According to r2SCAN, ScMg₂Pd₂Zn (space group Pmc2₁) has a modulus of the zinc nuclear quadrupole coupling e²Qq/h of 8.04 MHz and a highest ν_NQR(Zn) of 2.15 MHz.